Calculated properties

At the SevenNet-l3i5 (machine-learned potential) level, orthorhombic BrCs2I5PbSn in Pmmm (remark: doubtful: the cell and its end members may not have kept one structure) shows an energy relative to the composition-weighted average of Cs2PbSnBr6 and Cs2PbSnI6 in their P4/mmm forms of 12.06 meV atom⁻¹.